transition-state theory with Eckart tunneling on PW6B95-D3(BJ)//ωB97X-D3(BJ) run on the gas-phase reaction C6H5NH2 + SiH(OSiH3)3 → H2 + Si(OSiH3)3(NHC6H5), second reactant: a molecular model of a hydride; surface modeled: silica (remark: not checked against measurements) finished: log₁₀ of the rate coefficient in cm³ molecule⁻¹ s⁻¹ at 100 °C in the high-pressure limit = -37.0, log₁₀ of the rate coefficient in cm³ molecule⁻¹ s⁻¹ at 200 °C in the high-pressure limit = -32.8, log₁₀ of the rate coefficient in cm³ molecule⁻¹ s⁻¹ at 300 °C in the high-pressure limit = -30.0, log₁₀ of the rate coefficient in cm³ molecule⁻¹ s⁻¹ at 400 °C in the high-pressure limit = -28.0
transition-state theory with Eckart tunneling on r2SCAN-D4//ωB97X-D3(BJ) run on gas-phase reaction CH3CH2SH + SiCl(OSiH3)3 → HCl + Si(OSiH3)3(SCH2CH3), second reactant: a molecular model of a chloride; surface modeled: silica (remark: not checked against measurements) finished: log₁₀ of the rate coefficient in cm³ molecule⁻¹ s⁻¹ at 100 °C in the high-pressure limit = -31.3, log₁₀ of the rate coefficient in cm³ molecule⁻¹ s⁻¹ at 200 °C in the high-pressure limit = -28.3, log₁₀ of the rate coefficient in cm³ molecule⁻¹ s⁻¹ at 300 °C in the high-pressure limit = -26.3, log₁₀ of the rate coefficient in cm³ molecule⁻¹ s⁻¹ at 400 °C in the high-pressure limit = -24.8
transition-state theory with Eckart tunneling on PBE0-D3(BJ)//ωB97X-D3(BJ) run on bimolecular gas-phase exchange HfF4 + Si2H6 → HfHF3 + SiH3SiH2F (remark: not checked against measurements) finished: log₁₀ of the rate coefficient in cm³ molecule⁻¹ s⁻¹ at 100 °C in the high-pressure limit = -27.0, log₁₀ of the rate coefficient in cm³ molecule⁻¹ s⁻¹ at 200 °C in the high-pressure limit = -24.2, log₁₀ of the rate coefficient in cm³ molecule⁻¹ s⁻¹ at 300 °C in the high-pressure limit = -22.5, log₁₀ of the rate coefficient in cm³ molecule⁻¹ s⁻¹ at 400 °C in the high-pressure limit = -21.2
transition-state theory with Eckart tunneling on ωB97M-V//ωB97X-D3(BJ) run on gas-phase reaction HF + SiH3OSiOSiH3 → SiHF(OSiH3)2, second reactant: a molecular model of a twofold Si, which is a silylene; surface modeled: silica (remark: not checked against measurements) finished: log₁₀ of the rate coefficient in cm³ molecule⁻¹ s⁻¹ at 100 °C in the high-pressure limit = -21.7, log₁₀ of the rate coefficient in cm³ molecule⁻¹ s⁻¹ at 200 °C in the high-pressure limit = -19.9, log₁₀ of the rate coefficient in cm³ molecule⁻¹ s⁻¹ at 300 °C in the high-pressure limit = -18.7, log₁₀ of the rate coefficient in cm³ molecule⁻¹ s⁻¹ at 400 °C in the high-pressure limit = -17.8
transition-state theory with Eckart tunneling on PBE0-D3(BJ)//ωB97X-D3(BJ) run on gas-phase addition of CH3OH to RuO4 to form RuO2(OHCH2O)(OH) (remark: not checked against measurements; spin-contaminated; may be far slower at low pressure) finished: log₁₀ of the rate coefficient in cm³ molecule⁻¹ s⁻¹ at 100 °C in the high-pressure limit = -20.2, log₁₀ of the rate coefficient in cm³ molecule⁻¹ s⁻¹ at 200 °C in the high-pressure limit = -18.7, log₁₀ of the rate coefficient in cm³ molecule⁻¹ s⁻¹ at 300 °C in the high-pressure limit = -17.6, log₁₀ of the rate coefficient in cm³ molecule⁻¹ s⁻¹ at 400 °C in the high-pressure limit = -16.8
transition-state theory with Eckart tunneling on PW6B95-D3(BJ)//ωB97X-D3(BJ) run on gas-phase reaction Ru(C2H5)Cp(CO)2 + SiH(NH2)3 → RuHCp(CO)2 + Si(NH2)3(CH2CH3), second reactant: a molecular model of a hydride on nitride; surface modeled: silicon nitride (remark: not checked against measurements; part of the path wasn't followed, so the barrier may be higher) finished: log₁₀ of the rate coefficient in cm³ molecule⁻¹ s⁻¹ at 100 °C in the high-pressure limit = -40.1, log₁₀ of the rate coefficient in cm³ molecule⁻¹ s⁻¹ at 200 °C in the high-pressure limit = -35.0, log₁₀ of the rate coefficient in cm³ molecule⁻¹ s⁻¹ at 300 °C in the high-pressure limit = -31.6, log₁₀ of the rate coefficient in cm³ molecule⁻¹ s⁻¹ at 400 °C in the high-pressure limit = -29.2
transition-state theory with Eckart tunneling on PBE0-D3(BJ)//ωB97X-D3(BJ) run on bimolecular gas-phase exchange NbCl5 + Al(C2H5)3 → Nb(C2H5)Cl4 + Al(C2H5)2Cl (remark: not checked against measurements; in ωB97M-V at 300 °C it's limited by collisions, so only an upper bound; overstated, as the saddle lies below the reactants) finished: log₁₀ of the rate coefficient in cm³ molecule⁻¹ s⁻¹ at 100 °C in the high-pressure limit = -9.6, log₁₀ of the rate coefficient in cm³ molecule⁻¹ s⁻¹ at 200 °C in the high-pressure limit = -9.6, log₁₀ of the rate coefficient in cm³ molecule⁻¹ s⁻¹ at 300 °C in the high-pressure limit = -9.9, log₁₀ of the rate coefficient in cm³ molecule⁻¹ s⁻¹ at 400 °C in the high-pressure limit = -10.5
transition-state theory with Eckart tunneling on PW6B95-D3(BJ)//ωB97X-D3(BJ) run on the gas-phase oxidative addition RhCl(CO)2 + H2O → RhH(OH)Cl(CO)2 (remark: the same calculation in ωB97M-V missed its lab check on rates; may be far slower at low pressure) finished: log₁₀ of the rate coefficient in cm³ molecule⁻¹ s⁻¹ at 100 °C in the high-pressure limit = -24.7, log₁₀ of the rate coefficient in cm³ molecule⁻¹ s⁻¹ at 200 °C in the high-pressure limit = -22.4, log₁₀ of the rate coefficient in cm³ molecule⁻¹ s⁻¹ at 300 °C in the high-pressure limit = -20.8, log₁₀ of the rate coefficient in cm³ molecule⁻¹ s⁻¹ at 400 °C in the high-pressure limit = -19.7
transition-state theory with Eckart tunneling on PBE0-D3(BJ)//ωB97X-D3(BJ) run on gas-phase reaction Al(CH3CH(CH3)O)(CH3)2 + cyclo[NHSiH2NHSiH2] → Al(cyclo[NSiH2NHSiH2])(CH3)2 + CH3CH(CH3)OH, second reactant: a molecular model of a silazane ring of two Si; surface modeled: silicon nitride (remark: not checked against measurements; a structure keeps a stray imaginary mode; overstated, as the saddle lies below the reactants) finished: log₁₀ of the rate coefficient in cm³ molecule⁻¹ s⁻¹ at 100 °C in the high-pressure limit = -12.4, log₁₀ of the rate coefficient in cm³ molecule⁻¹ s⁻¹ at 200 °C in the high-pressure limit = -11.9, log₁₀ of the rate coefficient in cm³ molecule⁻¹ s⁻¹ at 300 °C in the high-pressure limit = -12.1, log₁₀ of the rate coefficient in cm³ molecule⁻¹ s⁻¹ at 400 °C in the high-pressure limit = -12.6
transition-state theory with Eckart tunneling on PBE0-D3(BJ)//ωB97X-D3(BJ) run on gas-phase reaction Si(CH3)3(NHSi(CH3)3) + Si(NH2)4 → Si(CH3)3(NHSi(NH2)3) + Si(CH3)3(NH2), second reactant: a molecular model of an amino group; surface modeled: silicon nitride (remark: not checked against measurements) finished: log₁₀ of the rate coefficient in cm³ molecule⁻¹ s⁻¹ at 100 °C in the high-pressure limit = -37.5, log₁₀ of the rate coefficient in cm³ molecule⁻¹ s⁻¹ at 200 °C in the high-pressure limit = -33.0, log₁₀ of the rate coefficient in cm³ molecule⁻¹ s⁻¹ at 300 °C in the high-pressure limit = -30.1, log₁₀ of the rate coefficient in cm³ molecule⁻¹ s⁻¹ at 400 °C in the high-pressure limit = -28.1
transition-state theory with Eckart tunneling on r2SCAN-D4//ωB97X-D3(BJ) run on gas-phase reaction Hf(MeCp)2(CH3)2 + HOSiH2OSiH2OH → Hf(OSiH2OSiH2OH)(MeCp)2(CH3) + CH4, second reactant: a molecular model of a pair of neighbouring silanols; surface modeled: silica (remark: not checked against measurements; a proton relay through the neighboring OH wasn't searched, and can be far lower; overstated, as the saddle lies below the reactants) finished: log₁₀ of the rate coefficient in cm³ molecule⁻¹ s⁻¹ at 100 °C in the high-pressure limit = -16.9, log₁₀ of the rate coefficient in cm³ molecule⁻¹ s⁻¹ at 200 °C in the high-pressure limit = -17.1, log₁₀ of the rate coefficient in cm³ molecule⁻¹ s⁻¹ at 300 °C in the high-pressure limit = -17.3, log₁₀ of the rate coefficient in cm³ molecule⁻¹ s⁻¹ at 400 °C in the high-pressure limit = -17.3
transition-state theory with Eckart tunneling on r2SCAN-D4//ωB97X-D3(BJ) run on the gas-phase silylation SiCl4 + SiH2Cl2 → SiHCl2SiCl3 + HCl (remark: not checked against measurements) finished: log₁₀ of the rate coefficient in cm³ molecule⁻¹ s⁻¹ at 100 °C in the high-pressure limit = -49.6, log₁₀ of the rate coefficient in cm³ molecule⁻¹ s⁻¹ at 200 °C in the high-pressure limit = -42.1, log₁₀ of the rate coefficient in cm³ molecule⁻¹ s⁻¹ at 300 °C in the high-pressure limit = -37.1, log₁₀ of the rate coefficient in cm³ molecule⁻¹ s⁻¹ at 400 °C in the high-pressure limit = -33.6
transition-state theory with Eckart tunneling on PW6B95-D3(BJ)//ωB97X-D3(BJ) run on abstraction Zn(CH3)2(g) + H(g) → Zn(CH2)(CH3)(g) + H2(g) finished: log₁₀ of the rate coefficient in cm³ molecule⁻¹ s⁻¹ at 100 °C in the high-pressure limit = -13.9, log₁₀ of the rate coefficient in cm³ molecule⁻¹ s⁻¹ at 200 °C in the high-pressure limit = -13.2, log₁₀ of the rate coefficient in cm³ molecule⁻¹ s⁻¹ at 300 °C in the high-pressure limit = -12.7, log₁₀ of the rate coefficient in cm³ molecule⁻¹ s⁻¹ at 400 °C in the high-pressure limit = -12.3
transition-state theory with Eckart tunneling on ωB97M-V//ωB97X-D3(BJ) run on bimolecular gas-phase abstraction step SiH3 + SiHCl3 → SiH3Cl + SiHCl2 finished: log₁₀ of the rate coefficient in cm³ molecule⁻¹ s⁻¹ at 100 °C in the high-pressure limit = -24.7, log₁₀ of the rate coefficient in cm³ molecule⁻¹ s⁻¹ at 200 °C in the high-pressure limit = -22.2, log₁₀ of the rate coefficient in cm³ molecule⁻¹ s⁻¹ at 300 °C in the high-pressure limit = -20.6, log₁₀ of the rate coefficient in cm³ molecule⁻¹ s⁻¹ at 400 °C in the high-pressure limit = -19.5
transition-state theory with Eckart tunneling on ωB97M-V//ωB97X-D3(BJ) run on gas-phase ligand exchange Pt(MeCp)(CH3)3 + Si2H6 → PtH(MeCp)(CH3)2 + CH3SiH2SiH3 (remark: not checked against measurements; part of the path wasn't followed, so the barrier may be higher) finished: log₁₀ of the rate coefficient in cm³ molecule⁻¹ s⁻¹ at 100 °C in the high-pressure limit = -35.6, log₁₀ of the rate coefficient in cm³ molecule⁻¹ s⁻¹ at 200 °C in the high-pressure limit = -31.3, log₁₀ of the rate coefficient in cm³ molecule⁻¹ s⁻¹ at 300 °C in the high-pressure limit = -28.5, log₁₀ of the rate coefficient in cm³ molecule⁻¹ s⁻¹ at 400 °C in the high-pressure limit = -26.5
transition-state theory with Eckart tunneling on PW6B95-D3(BJ)//ωB97X-D3(BJ) run on gas-phase oxidative addition Ir(C2H4)Cp + CH3OH → IrH(C2H4)(CH3O)Cp (remark: the same calculation in ωB97M-V missed its lab check on rates; overstated, as the saddle lies below the reactants; may be far slower at low pressure) finished: log₁₀ of the rate coefficient in cm³ molecule⁻¹ s⁻¹ at 100 °C in the high-pressure limit = -15.5, log₁₀ of the rate coefficient in cm³ molecule⁻¹ s⁻¹ at 200 °C in the high-pressure limit = -15.4, log₁₀ of the rate coefficient in cm³ molecule⁻¹ s⁻¹ at 300 °C in the high-pressure limit = -15.2, log₁₀ of the rate coefficient in cm³ molecule⁻¹ s⁻¹ at 400 °C in the high-pressure limit = -15.1
transition-state theory with Eckart tunneling on CCSD(T)//ωB97X-D3(BJ) run on reaction of In(CH3)3 with HCOOH to form In(HCOO)(CH3)2 and CH4 in the gas phase (remark: the same calculation in ωB97M-V missed its lab check on rates; overstated, as the saddle lies below the reactants; its basis overbinds saddles with such heavy atoms, so the barrier is probably too low) finished: log₁₀ of the rate coefficient in cm³ molecule⁻¹ s⁻¹ at 100 °C in the high-pressure limit = -11.3, log₁₀ of the rate coefficient in cm³ molecule⁻¹ s⁻¹ at 200 °C in the high-pressure limit = -12.0, log₁₀ of the rate coefficient in cm³ molecule⁻¹ s⁻¹ at 300 °C in the high-pressure limit = -12.5, log₁₀ of the rate coefficient in cm³ molecule⁻¹ s⁻¹ at 400 °C in the high-pressure limit = -12.7
transition-state theory with Eckart tunneling on ωB97M-V//ωB97X-D3(BJ) run on the gas-phase ligand exchange SiF4 + AlH3 → SiHF3 + AlH2F (remark: not checked against measurements; overstated, as the saddle lies below the reactants) finished: log₁₀ of the rate coefficient in cm³ molecule⁻¹ s⁻¹ at 100 °C in the high-pressure limit = -12.5, log₁₀ of the rate coefficient in cm³ molecule⁻¹ s⁻¹ at 200 °C in the high-pressure limit = -12.6, log₁₀ of the rate coefficient in cm³ molecule⁻¹ s⁻¹ at 300 °C in the high-pressure limit = -12.6, log₁₀ of the rate coefficient in cm³ molecule⁻¹ s⁻¹ at 400 °C in the high-pressure limit = -12.6
transition-state theory with Eckart tunneling on r2SCAN-D4//ωB97X-D3(BJ) run on gas-phase protolysis Ni(tmeda)Cl2 + HCOOH → Ni(tmeda)(HCOO)Cl + HCl, tmeda: tetramethylethylenediamine (remark: the same calculation in ωB97M-V missed its lab check on rates) finished: log₁₀ of the rate coefficient in cm³ molecule⁻¹ s⁻¹ at 100 °C in the high-pressure limit = -15.9, log₁₀ of the rate coefficient in cm³ molecule⁻¹ s⁻¹ at 200 °C in the high-pressure limit = -15.8, log₁₀ of the rate coefficient in cm³ molecule⁻¹ s⁻¹ at 300 °C in the high-pressure limit = -15.6, log₁₀ of the rate coefficient in cm³ molecule⁻¹ s⁻¹ at 400 °C in the high-pressure limit = -15.5
transition-state theory with Eckart tunneling on PW6B95-D3(BJ)//ωB97X-D3(BJ) run on reaction of SiH2I2 with HCl to form SiHClI2 and H2 in the gas phase (remark: the same calculation in ωB97M-V missed its lab check on rates) finished: log₁₀ of the rate coefficient in cm³ molecule⁻¹ s⁻¹ at 100 °C in the high-pressure limit = -33.6, log₁₀ of the rate coefficient in cm³ molecule⁻¹ s⁻¹ at 200 °C in the high-pressure limit = -29.2, log₁₀ of the rate coefficient in cm³ molecule⁻¹ s⁻¹ at 300 °C in the high-pressure limit = -26.3, log₁₀ of the rate coefficient in cm³ molecule⁻¹ s⁻¹ at 400 °C in the high-pressure limit = -24.2
transition-state theory with Eckart tunneling on CCSD(T)//ωB97X-D3(BJ) run on the gas-phase oxygen transfer MoO2I2 + CO → MoOI2 + CO2 (remark: the same calculation in ωB97M-V missed its lab check on rates; needs a change of spin, so may be far slower; its basis overbinds saddles with such heavy atoms, so the barrier is probably too low) finished: base-10 logarithm of the bimolecular rate constant in cm³ molecule⁻¹ s⁻¹ for the singlet path at 100 °C in the high-pressure limit = -32.3, base-10 logarithm of the bimolecular rate constant in cm³ molecule⁻¹ s⁻¹ for the singlet path at 200 °C in the high-pressure limit = -28.4, base-10 logarithm of the bimolecular rate constant in cm³ molecule⁻¹ s⁻¹ for the singlet path at 300 °C in the high-pressure limit = -25.8, base-10 logarithm of the bimolecular rate constant in cm³ molecule⁻¹ s⁻¹ for the singlet path at 400 °C in the high-pressure limit = -24.0
transition-state theory with Eckart tunneling on PBE0-D3(BJ)//ωB97X-D3(BJ) run on gas-phase ligand exchange Rh(hfac)(CO)2 + Al(CH3)3 → Rh(CH3)(CO)2 + Al(hfac)(CH3)2, hfac: hexafluoroacetylacetonate (remark: not checked against measurements; one step's saddle wasn't found in DFT; overstated, as the saddle lies below the reactants) finished: log₁₀ of the rate coefficient in cm³ molecule⁻¹ s⁻¹ at 100 °C in the high-pressure limit = -14.7, log₁₀ of the rate coefficient in cm³ molecule⁻¹ s⁻¹ at 200 °C in the high-pressure limit = -14.8, log₁₀ of the rate coefficient in cm³ molecule⁻¹ s⁻¹ at 300 °C in the high-pressure limit = -14.9, log₁₀ of the rate coefficient in cm³ molecule⁻¹ s⁻¹ at 400 °C in the high-pressure limit = -14.9
transition-state theory with Eckart tunneling on PW6B95-D3(BJ)//ωB97X-D3(BJ) run on reaction of WCl6 with HCOOH to form W(HCOO)Cl5 and HCl in the gas phase (remark: the same calculation in ωB97M-V missed its lab check on rates; part of the path wasn't followed, so the barrier may be higher) finished: log₁₀ of the rate coefficient in cm³ molecule⁻¹ s⁻¹ at 100 °C in the high-pressure limit = -27.5, log₁₀ of the rate coefficient in cm³ molecule⁻¹ s⁻¹ at 200 °C in the high-pressure limit = -24.6, log₁₀ of the rate coefficient in cm³ molecule⁻¹ s⁻¹ at 300 °C in the high-pressure limit = -22.8, log₁₀ of the rate coefficient in cm³ molecule⁻¹ s⁻¹ at 400 °C in the high-pressure limit = -21.4
transition-state theory with Eckart tunneling on PBE0-D3(BJ)//ωB97X-D3(BJ) run on the gas-phase oxidative addition Co(CO)2(NO) + SiH2Cl2 → CoH(SiHCl2)(CO)2(NO) (remark: the same calculation in ωB97M-V missed its lab check on rates; in ωB97M-V at 300 °C it's limited by the product's own Gibbs energy, so only an upper bound; spin-contaminated; part of the path wasn't followed, so the barrier may be higher; overstated, as the saddle lies below the reactants; may be far slower at low pressure; the bond is only partly broken in the product) finished: log₁₀ of the rate coefficient in cm³ molecule⁻¹ s⁻¹ at 100 °C in the high-pressure limit = -9.6, log₁₀ of the rate coefficient in cm³ molecule⁻¹ s⁻¹ at 200 °C in the high-pressure limit = -10.0, log₁₀ of the rate coefficient in cm³ molecule⁻¹ s⁻¹ at 300 °C in the high-pressure limit = -10.9, log₁₀ of the rate coefficient in cm³ molecule⁻¹ s⁻¹ at 400 °C in the high-pressure limit = -11.6